Simulation summary

DFT (PBEsol) run on Ta2AgCuAl2 [Pm, no. 6], tantalum-site niobium (next to 2 Ag, 7 Al, 3 Cu and 4 Ta), 1 in 12 (remark: doubtful: the average over energy may be far from the value at the Fermi level itself, and can even change the other way) finished: density of states N(E) averaged over approximately E_F ± 0.4 eV = 0.657 states/eV per atom
optB86b-vdW run on full-Heusler FeCo2Ga, iron-site zinc, 1 in 8 finished: density of states N(E) averaged over approximately E_F ± 0.4 eV = 0.526 states/eV per atom, DOS spin polarization near E_F = -6.49 %, net spin magnetization integrated over the cell = 34.08 Bohr magnetons, largest atomic spin magnetic moment = 2.706 Bohr magnetons
r2SCAN meta-GGA run on LaFeO3 [Pnma, no. 62], oxygen-site hydrogen (5-fold site), 1 in 24 (remark: doubtful: the cell isn't fully relaxed) finished: density of states N(E) averaged over approximately E_F ± 0.4 eV = 0.265 states/eV per atom, DOS spin polarization near E_F = -46.16 %, net spin magnetization integrated over the cell = 38.13 Bohr magnetons, largest atomic spin magnetic moment = 3.972 Bohr magnetons
HSE06 hybrid DFT run on A15 V3Au, gold-site arsenic, 1 in 8 finished: density of states N(E) averaged over approximately E_F ± 0.4 eV = 0.680 states/eV per atom